Simulation summary

| Compound | Case | Theory | Remark | Result |
|---|---|---|---|---|
| the reaction BH3* → BH2* + H* on Mo(110) precovered with 4.5 N(CH3)2 per nm² | 1.12 nm² cell | harmonic transition-state theory on RPBE//rev-vdW-DF2 | the layer rearranges into a higher form than its reference, and a lower one may exist | log10 of the forward rate constant in s⁻¹ (200 °C) 12.7; log10 of the forward rate constant in s⁻¹ (300 °C) 12.8; log10 of the forward rate constant in s⁻¹ (400 °C) 12.9; log10 of the backward rate constant in s⁻¹ (300 °C, per site at unit coverages) 10.1 |
| reaction Ru(C2H5)Cp(CO)2* → Ru(C2H4)Cp(CO)2* + H* on Ru(10-15) precovered with 11.8 H per nm² | A = 1.69 nm² | harmonic transition-state theory on optB88-vdW//rev-vdW-DF2 | the same calculation in rev-vdW-DF2 missed its lab check on clean surfaces' barriers; the barrier may be too high, as the path starts above the reactants' lowest state; may be too fast, as any rise to the separated fragments isn't counted | log10 of the forward rate constant in s⁻¹ (200 °C) -1.8; log10 of the forward rate constant in s⁻¹ (300 °C) 0.7; log10 of the forward rate constant in s⁻¹ (400 °C) 2.4; log10 of the reaction probability per collision from the gas (300 °C, if the layer doesn't block it) -2.1 |
| reaction Ir(C2H4)2(Cp)* → Ir(C2H4)2* + (Cp)* on Ir(111) precovered with 7.4 O per nm² | A = 1.61 nm² | harmonic transition-state theory on RPBE//rev-vdW-DF2 | the barrier may be far too high, as the path may not begin at the reactant's lowest pose; DFT didn't follow the whole path; may be too fast, as any rise to the separated fragments isn't counted; the reactant is unbound in this method, so this means little | log10 of the forward rate constant in s⁻¹ (200 °C) -4.1; log10 of the forward rate constant in s⁻¹ (300 °C) -1.1; log10 of the forward rate constant in s⁻¹ (400 °C) 1.1 |
| reaction Rh(hfac)(CO)2* → Rh(CO)2* + hfac* on Rh(211) precovered with 5.6 CH3 per nm² | 1.78 nm² cell, hfac: hexafluoroacetylacetonate | harmonic transition-state theory on rev-vdW-DF2 | this method missed its lab check on clean surfaces' barriers; a lower path may have been missed; only an estimate, as no saddle converged; may be too fast, as any rise to the separated fragments isn't counted; DFT didn't follow the whole path | log10 of the forward rate constant in s⁻¹ (200 °C) 4.5; log10 of the forward rate constant in s⁻¹ (300 °C) 5.7; log10 of the forward rate constant in s⁻¹ (400 °C) 6.7; log10 of the reaction probability per collision from the gas (300 °C, if the layer doesn't block it) 0.0 |